DFT results

## amorphous indium gallium oxide with an atomic In:Ga ratio of 1:5, Ga atom (bonded to 5 O at 1.90 to 1.98 Å), pristine, quenched model 5
LAK on r2SCAN geometries results
remark: such values missed their lab check; a learned potential made the glass
⁷¹Ga QCC (C_Q): -12.1 MHz

## fragmentation of adsorbed Ni(PF3)2 into Ni(PF3) and PF3 adspecies on Al-terminated Ni2Al3(10-11)
r2SCAN+rVV10//rev-vdW-DF2 results
remark: this method puts whole depositions too far uphill; an adsorbate has partly split
reaction energy with each species adsorbed separately: -0.04 eV

## the reaction AlHCl* → AlH* + Cl* on Al/Cu-terminated η2-CuAl(001) (axes b < c < a)
optB88-vdW//rev-vdW-DF2 results
remark: the same calculation in rev-vdW-DF2 missed its lab check; the saddle has no imaginary mode on a rigid slab
activation energy (Ea) relative to the adsorbed reactant state: 0.29 eV

## MgO [Fm-3m], Pt on Mg's site, charge -1, spin 1/2, about D4h symmetry, nucleus: Mg with 6 O at 1.99 to 2.12 Å, 4.23 Å from the atom with the most spin, mean of 4 alike
r2SCAN on HSE06 geometries results
²⁵Mg nuclear quadrupole coupling constant: -4.76 MHz
net unpaired spin inside the atomic Voronoi polyhedron: 0.007 electrons

## GaN(0001) with three Cl for every four top Ga atoms, reaction Ga(HCOO)* + Cl* + HCOOH(g) → Ga(HCOO)2* + HCl(g) at a top Ga atom (originally bonded to 3 N and 2 Cl), in-plane supercell area: 1.05 nm2
RPBE//r2SCAN+rVV10 results
remark: not checked against measurements; a state may be metastable; the polar slab has an unscreened field
ligand-uptake reaction energy: 2.45 eV

## amorphous phase of In-Ga-Zn-O with 2:1:2 cation stoichiometry, Zn atom (bonded to 3 O; to 4 O without the defect; 2.29 Å from the defect) at an O vacancy (charge 0; the missing O was bonded to 1 Ga and 3 Zn; nearest metals Zn at 1.2 Å, Ga at 1.9 Å, Zn at 2.3 Å, Zn at 2.6 Å and Zn at 3.6 Å)
DFT (r2SCAN) results
remark: not checked against measurements; a learned potential made the glass; with the core hole its sign may differ
Zn 1s binding energy shift in the initial-state approximation, relative to the Zn mean in the pristine film: 0.59 eV
ΔEB(Zn 1s, initial state) with respect to the same site in the defect-free cell: 0.74 eV

## a-Al2O3/a-InGaZnO4 stack, O atom (bonded to 1 H at 1.00 Å and 2 Ga at 1.80 to 2.00 Å; bonded to the added H; 2.4 Å into the amorphous InGaZnO4 from the interface) at an O vacancy with added 2 H (charge +4; 1.9 Å into the amorphous InGaZnO4 from the interface) in a stack
r2SCAN ΔSCF on HSE06 geometries results
remark: atoms' shifts narrowly missed their lab check; one small model of the interface; includes a wider rearrangement of the stack; atoms move off their sites; the passivant doesn't stay bonded at the defect
defect-induced shift in the O 1s binding energy of the same atom: 2.96 eV

## Mo(110), with half a layer of O in threefold hollows (2×1), band of the antisymmetric Mo-N stretch of NH bonded to two Mo and N (mixed with the skeletal bend at NH bonded to two Mo and N; one mode per cell) at the reacting site after the step N2H4 → NHNH2* + H* (N2H4 dissociates at a bond to H), 1.1 nm² cell
r2SCAN+rVV10 results
remark: the product may have lower forms
average interatomic distance in the bonds that stretch: 2.144 Å
longitudinal interatomic force constant (Cartesian IFC) of the bond: 8.7 eV/Å²
relative weight of the specified vibration in the band: 53 %